Calculated properties

crystal & case & functional & remark & Eth (thermochemical, 0 K) [eV] \\
\hline
the gas-phase dissociative ionization e⁻ + Si(GeH3)(NMe2)3 → Si(GeH3)(NMe2)2⁺ + NMe2 + 2 e⁻ & - & B2GP-PLYP-D3(BJ)//ωB97X-D3(BJ) & not checked against measurements & 9.21 \\
gas-phase ion-pair formation e⁻ + VCl3(OSiMe3) → VCl2(OSiMe3)⁺ + Cl⁻ + e⁻ & - & r2SCAN-D4//ωB97X-D3(BJ) & not checked against measurements & 7.75 \\
Y(i-C3H7)Cl₂(g) + e⁻ → YCl₂(g) + i-C3H7⁻(g) & - & B2GP-PLYP-D3(BJ)//ωB97X-D3(BJ) & not checked against measurements & 2.89 \\
gas-phase ion-pair formation e⁻ + Nb(O)Et3 → Nb(O)Et2⁺ + C2H5⁻ + e⁻ & - & r2SCAN-D4//ωB97X-D3(BJ) & not checked against measurements & 9.30 \\
gas-phase dissociative ionization e⁻ + Zr(MeCp)(OMe) → Zr(OMe)⁺ + MeCp + 2 e⁻ & - & CCSD(T)//ωB97X-D3(BJ) & not checked against measurements & 10.55 \\
gas-phase dissociative electron attachment e⁻ + WO2(OtBu)2 → WO(OtBu)2⁻ + O & - & B2GP-PLYP-D3(BJ)//ωB97X-D3(BJ) & not checked against measurements & 6.77 \\
the gas-phase dissociative ionization e⁻ + SbCl3(NHMe2) → SbCl2(NHMe2) + Cl⁺ + 2 e⁻ & - & PBE0-D3(BJ)//ωB97X-D3(BJ) & not checked against measurements & 16.46 \\
gas-phase dissociative electron attachment e⁻ + S(OH)(OtBu) → S(OtBu)⁻ + OH & - & CCSD(T)//ωB97X-D3(BJ) & not checked against measurements & 1.44 \\
gas-phase dissociative ionization e⁻ + GaMe3(thf) → GaMe2(thf) + CH3⁺ + 2 e⁻ & thf: tetrahydrofuran & B2GP-PLYP-D3(BJ)//ωB97X-D3(BJ) & not checked against measurements & 13.13 \\
the gas-phase ion-pair formation e⁻ + Sn(NMe2)4 → Sn(NMe2)3⁻ + NMe2⁺ (rearranged) + e⁻ & - & PBE0-D3(BJ)//ωB97X-D3(BJ) & not checked against measurements & 5.94 \\
gas-phase dissociative ionization e⁻ + Ru(MeCp)H → Ru(MeCp)⁺ + H + 2 e⁻ & - & CCSD(T)//ωB97X-D3(BJ) & not checked against measurements; some of this molecule's thresholds have a large triples correction & 8.82 \\
gas-phase DI channel e⁻ + GeCl₃(OSiH₃) → 2e⁻ + GeCl₂(OSiH₃)⁺ + Cl & - & CCSD(T)//ωB97X-D3(BJ) & not checked against measurements & 11.97 \\